DFT results

| Formula | Space group | System | Theory | Remark | Defect formation enthalpy ΔHf [eV] |
|---|---|---|---|---|---|
| C2TaZr | Pmm2, no. 25 | neutral Ta-on-Zr antisite defect (site 1 of 3), 24-atom cell, from the pure elements | PBEsol | - | 0.59 |
| GeSeSn2Te2 | P3m1, no. 156 | neutral Sn vacancy defect (next to 6 Te), 24-atom cell, from the pure elements | r²SCAN+rVV10 | doubtful: it includes the strain energy of another functional's geometry | 0.40 |
| Bi2FeLaO6 | R3, no. 146 | neutral O vacancy defect (4-fold site), 30-atom cell, from the pure elements | WC | doubtful: it includes the strain energy of another functional's geometry | 4.13 |
| HfSSe | - | neutral Se-on-S antisite defect (site 1 of 3) in a sheet, 27-atom cell, from the pure elements | MACE-MPA-0 (machine-learned potential) | - | 0.30 |
| WMoSe4 | Pmma | neutral Se vacancy (next to 2 Mo and 1 W), 24-atom cell, from the pure elements | r²SCAN+rVV10 | doubtful: it includes the strain energy of another functional's geometry | 3.49 |
| ordered In0.5Ga0.5As | P3m1, no. 156 | neutral As-on-In antisite defect (site 2 of 2), 32-atom cell, from the pure elements | LDA | doubtful: it includes the strain energy of another functional's geometry | 1.46 |
| Ag2La | Fd-3m, no. 227 | neutral Ag interstitial, 24-atom cell, Ag-rich | PET-OMAD-S (machine-learned potential) | - | 1.97 |
| C3GeSi4 | Amm2, no. 38 | neutral Ge-on-C antisite defect (site 2 of 2), 32-atom cell, from the pure elements | r2SCAN | - | 1.47 |
| SnSi3O8 | Cmmm | neutral O vacancy (next to 1 O, 2 Si and 1 Sn), 24-atom cell, from the pure elements | LDA | doubtful: it includes the strain energy of another functional's geometry | 4.17 |
| SSeW | C2/m, no. 12 | neutral Se interstitial, 24-atom cell, from the pure elements | PBE+D3(BJ) | - | 2.98 |
| NbSe2Te2W | P-6m2, no. 187 | neutral interstitial Cu, 24-atom cell, from the pure elements | LDA | doubtful: it includes the strain energy of another functional's geometry | -0.24 |
| ordered ScGa0.5Al0.5O3 | R3, no. 146 | neutral Al vacancy defect, 40-atom cell, from the pure elements | SevenNet-l3i5 (machine-learned potential) | - | 10.69 |